According to r²SCAN with HSE06 band edges, an yttrium atom occupying a magnesium lattice site in tetragonal MgF₂ (growth conditions giving the lowest defect formation energy) (remark: further charges may be stable) has a formation energy with the Fermi level at midgap of -1.15 eV.

According to r²SCAN with HSE06 band edges, a phosphorus atom occupying a silicon lattice site in orthorhombic Cu₂SiS₃ (Cmc2₁) (growth conditions giving the lowest defect formation energy) has a formation energy with the Fermi level at midgap of 1.88 eV.

According to r²SCAN+rVV10 with HSE06 band edges, Co on Sc's site in YScSe3 (C2/m) (site 2a at 0 0 0, in the growth that favours it most) has a formation energy with the Fermi level at midgap of 1.05 eV.

At the r²SCAN with HSE06 band edges level, Er on Sr's site in orthorhombic Sr2Si (Pnma) (site 4c at 0.15 0.25 0.58, in the growth that favours it most) (remark: further charges may be stable) shows a formation energy with the Fermi level at midgap of -0.02 eV.